{"compound": "TiSi", "space_group": "P4/mmm", "system": "on the lattice of TiAl", "method": "DFT-r2SCAN", "⟨vF⟩ [10⁵ m/s]": 4.711}
{"compound": "Hf6NiGe2", "space_group": "P-62m", "system": "-0.5% uniaxial strain along [0001]", "method": "DFT-r2SCAN", "min. optical phonon freq. at Γ (imag. as negative) [cm^-1]": 97.53}
{"compound": "ZnAuZr2", "space_group": "Cmmm", "method": "DFT-r2SCAN", "formation energy per atom [eV/atom]": -0.40}
{"compound": "Ti4AsSbBi2", "space_group": "P2/m", "method": "PET-MAD-S 1.6 (machine-learned potential)", "formation energy per atom [eV/atom]": -0.41}
{"compound": "Al2GaPAs2", "space_group": "I-4m2", "system": "+2% [001] uniaxial strain", "method": "DFT-r2SCAN", "a [Å]": 3.943, "lattice constant c [Å]": 17.11, "D_calc [g/cm^3]": 3.802, "mean nearest-neighbour distance [Å]": 2.424, "shortest P–neighbor distance in the first coordination shell [Å]": 2.398, "largest P–ligand distance in the first coordination shell [Å]": 2.398}
{"compound": "Sr2N2Cl", "space_group": "C2/c", "method": "r2SCAN+rVV10", "volume per atom [Å³ per atom]": 19.5}
{"compound": "Bi4SeTe5", "space_group": "C2/m", "method": "DFT-PBEsol", "min. optical phonon freq. at Γ (imag. as negative) [cm^-1]": -51.56}
{"compound": "Hf4N4At3Br", "space_group": "Fmm2", "method": "vdW-DF2", "formation energy per atom [eV/atom]": -1.60}
{"compound": "theta-MnN", "space_group": "I4/mmm", "method": "PBEsol+DMFT", "largest local d moment surviving at long times in the paramagnet [Bohr magnetons]": 3.711, "max. d-shell μ_inst [Bohr magnetons]": 3.889}
{"compound": "Sb2Te3", "space_group": "P-3m1", "method": "HSE06+D3", "calculated direct band gap [eV]": 0.629}
{"compound": "kesterite ZnAg2SiS4", "method": "DFT-PBEsol", "⟨ε∞⟩": 6.936, "orientationally averaged refractive index in the long-wavelength limit": 2.634, "birefringence Δn (ne − no)": -0.070}
{"compound": "WSrF6", "space_group": "P312", "method": "PBEsol+U", "remark": "without LO-TO splitting", "top zone-centre optical mode [cm^-1]": 621}